Computed values

Task: estimate the PET-OMat-S (machine-learned potential) result for lead vanadium germanide (PbVGe2) (#156) (remark: without LO-TO splitting).
Answer: top zone-centre optical mode 270 cm⁻¹

Q: What does SevenNet-0 (machine-learned potential) give for NbMoCo4 intermetallic (#216) ((001) in-plane biaxial strain of -2.4%)?
A: The mean atomic volume is 12.3 Å^3/atom.

Task: estimate the GGA-PBE result for tantalum molybdenum nitride (TaMoN2) (#194) ((10-10) in-plane biaxial strain of +1.5%).
Answer: theoretical band gap 0.00 eV

Task: estimate the GGA-PBEsol result for TaOTe (#31).
Answer: mean atomic volume 17.6 Å^3/atom

Task: estimate the LDA result for Si2GeSn (#25) ((001) in-plane biaxial strain of +2%).
Answer: longest Si–neighbour distance in the first coordination sphere 2.559 angstrom and strain perpendicular to the (001) plane -1.768 %

Task: estimate the r²SCAN result for yttrium lutetium oxide (YLuO3) (#156) ((0001) in-plane biaxial strain of -3%) (remark: doubtful).
Answer: ΔE vs. the undeformed cell 25.16 meV/atom

Task: estimate the GGA-PBEsol result for anti-K2NiF4-type Ca4As2O ([001] axis strained uniaxially by +2%).
Answer: hole effective mass (harmonic mean over directions) 0.301 m_0, ΔE vs. the undeformed cell 2.663 meV/atom and tension-positive uniaxial stress 1.967 GPa

Task: estimate the rev-vdW-DF2 result for ReSTe (#186) (with the lattice vectors of WSTe).
Answer: theoretical band gap 0.00 eV